Calculated properties

With r2SCAN+rVV10, we obtain for Si₀.₉₅B₀.₀₅O₀.₂₈₂N₁.₁₂₉ glass (remark: a learned potential made the glass) a mean Born charge (B) of 2.12 e, a mean Born charge (N) of -2.36 e, a mean Born charge (O) of -1.99 e and a mean Born charge (Si) of 3.29 e.

With r2SCAN+rVV10, we obtain for amorphous Si51Sr34Al15 oxide (remark: a learned potential made the glass) a mean Born charge (Al) of 2.63 e, a mean Born charge (O) of -1.75 e, a mean Born charge (Si) of 3.04 e and a mean Born charge (Sr) of 2.42 e.

Calculations on 63.9ZrO₂-19.7Al₂O₃-16.3Ta₂O₅ glass (mol%) with r2SCAN+rVV10 (remark: a learned potential made the glass) yield a mean Born charge (Al) of 3.07 e, a mean Born charge (O) of -2.38 e, a mean Born charge (Ta) of 5.84 e and a mean Born charge (Zr) of 5.09 e.

Calculations on amorphous Al38Y32Si30 oxynitride with 13% N with r2SCAN+rVV10 (remark: a learned potential made the glass) yield a mean Born charge (Al) of 2.70 e, a mean Born charge (N) of -2.27 e, a mean Born charge (O) of -1.98 e, a mean Born charge (Si) of 3.13 e and a mean Born charge (Y) of 3.66 e.

Calculations on 70.1SiO₂-14.9Al₂O₃-11.7La₂O₃-3.2B₂O₃ glass (mol%) with r2SCAN+rVV10 (remark: a learned potential made the glass) yield a mean Born charge (Al) of 2.70 e, a mean Born charge (B) of 2.25 e, a mean Born charge (La) of 3.85 e, a mean Born charge (O) of -1.78 e and a mean Born charge (Si) of 3.20 e.

Calculations on 60Ta₂O₅-40Nb₂O₅ glass (mol%) with r2SCAN+rVV10 (remark: a learned potential made the glass) yield a mean Born charge (Nb) of 6.18 e, a mean Born charge (O) of -2.53 e and a mean Born charge (Ta) of 6.45 e.

Calculations on Si₂₁Se₅₂Te₂₇ glass with r2SCAN+rVV10 (remark: a learned potential made the glass) yield a mean Born charge (Se) of -1.25 e, a mean Born charge (Si) of 2.36 e and a mean Born charge (Te) of 0.55 e.

With r2SCAN+rVV10, we obtain for amorphous Ge28Se37S35 (remark: a learned potential made the glass) a mean Born charge (Ge) of 2.42 e, a mean Born charge (S) of -1.19 e and a mean Born charge (Se) of -0.72 e.

With r2SCAN+rVV10, we obtain for amorphous Al54Na25P11Si10 oxide (remark: a learned potential made the glass) a mean Born charge (Al) of 2.61 e, a mean Born charge (Na) of 1.10 e, a mean Born charge (O) of -1.67 e, a mean Born charge (P) of 3.36 e and a mean Born charge (Si) of 3.07 e.

With r2SCAN+rVV10, we obtain for 44.9Ta₂O₅-39.1ZrO₂-8.7SiO₂-7.2BaO glass (mol%) (remark: a learned potential made the glass) a mean Born charge (Ba) of 2.93 e, a mean Born charge (O) of -2.42 e, a mean Born charge (Si) of 4.05 e, a mean Born charge (Ta) of 5.87 e and a mean Born charge (Zr) of 5.28 e.

Calculations on 55.1PbO-23.2Nb₂O₅-21.7Bi₂O₃ glass (mol%) with r2SCAN+rVV10 (remark: a learned potential made the glass) yield a mean Born charge (Bi) of 4.01 e, a mean Born charge (Nb) of 5.49 e, a mean Born charge (O) of -2.54 e and a mean Born charge (Pb) of 3.09 e.

Calculations on Al₀.₄₆Ba₀.₂Mg₀.₁₉Si₀.₁₅O₁.₀₇₃N₀.₂₀₄ glass with r2SCAN+rVV10 (remark: a learned potential made the glass) yield a mean Born charge (Al) of 2.54 e, a mean Born charge (Ba) of 2.65 e, a mean Born charge (Mg) of 1.97 e, a mean Born charge (N) of -2.17 e, a mean Born charge (O) of -1.93 e and a mean Born charge (Si) of 2.95 e.

Calculations on 41.8La₂O₃-58.2TiO₂ glass (mol%) with r2SCAN+rVV10 (remark: a learned potential made the glass) yield a mean Born charge (La) of 4.24 e, a mean Born charge (O) of -2.53 e and a mean Born charge (Ti) of 4.41 e.

Calculations on amorphous Si oxynitride with 40% N with r2SCAN+rVV10 (remark: a learned potential made the glass) yield a mean Born charge (N) of -2.15 e, a mean Born charge (O) of -1.81 e and a mean Born charge (Si) of 3.23 e.

Calculations on amorphous Ta59Nb41 oxide with r2SCAN+rVV10 (remark: a learned potential made the glass) yield a mean Born charge (Nb) of 6.20 e, a mean Born charge (O) of -2.51 e and a mean Born charge (Ta) of 6.32 e.

Calculations on Si₀.₆₆B₀.₂₇Ca₀.₀₇O₁.₃₂₈N₀.₃₁₁ glass with r2SCAN+rVV10 (remark: a learned potential made the glass) yield a mean Born charge (B) of 2.16 e, a mean Born charge (Ca) of 2.37 e, a mean Born charge (N) of -2.01 e, a mean Born charge (O) of -1.69 e and a mean Born charge (Si) of 3.22 e.